{"compound": "monoclinic scandium indium nitride ScInN2", "space_group": "Cm", "system": "uniaxially strained by -2.4% along [100]", "method": "PBE", "hole mass (harmonic mean over directions) [m_e]": 0.915}
{"compound": "tetragonal indium aluminum nitride InAl7N8", "space_group": "P4/mmm", "method": "PBEsol", "hole mass (harmonic mean over directions) [m_e]": 0.434}
{"compound": "InGaAl2O6", "space_group": "Cm", "method": "PBE", "remark": "doubtful", "hole mass (harmonic mean over directions) [m_e]": 1.316}
{"compound": "monoclinic Sn4S7Se", "space_group": "Cm", "system": "uniaxially strained by +1% along [001]", "method": "PBE+D3(BJ)", "remark": "doubtful", "hole mass (harmonic mean over directions) [m_e]": 0.819}